Simulation summary

r²SCAN+rVV10 gives a random alloy of LaCo0.25Ru0.75Si [P4/nmm] a volume of 20.8 Å³ per atom.
DFT-r2SCAN gives O24TiV15 [P1, no. 1] a volume of 10.0 Å³ per atom.
DFT-r2SCAN gives a random alloy of ZnSe0.364S0.636 [F-43m, no. 216] a volume of 20.7 Å³ per atom.
DFT-r2SCAN predicts that a random alloy of Sc0.5Zr0.5N [Fm-3m, no. 225] (remark: Its Zr was calculated without spin, though such an ion may have a moment. In our three tests the state with spin was the lower, so these values may be a wrong state's) has a volume of 11.7 Å³ per atom.
r²SCAN+rVV10 predicts that a random alloy of Mg0.625Mn0.375Te [P6_3mc, no. 186] has a volume of 32.6 Å³ per atom.
DFT-r2SCAN gives a random alloy of Co0.733Ir0.267Al [Pm-3m, no. 221] a volume of 12.0 Å³ per atom.
DFT-r2SCAN predicts that a random alloy of HfTaSi [I4/mcm, no. 140] has a volume of 17.1 Å³ per atom.
DFT-r2SCAN predicts that Ba2LuO4 [I4/mmm, no. 139] has a volume of 17.5 Å³ per atom.